{"compound": "Bi2O2ICl", "space_group": "P4mm", "method": "ensemble Monte Carlo (on r2SCAN's valleys corrected by HSE06)", "mean velocity of electrons over their first 50 nm at 300 kV/cm [10⁷ cm/s]": 1.31, "drift velocity of electrons at 300 kV/cm [10⁷ cm/s]": 1.10}
{"compound": "cassiterite (SnO2)", "method": "ensemble Monte Carlo (on r2SCAN's valleys corrected by HSE06)", "mean velocity of electrons over their first 50 nm at 300 kV/cm [10⁷ cm/s]": 2.78, "drift velocity of electrons at 300 kV/cm [10⁷ cm/s]": 2.91}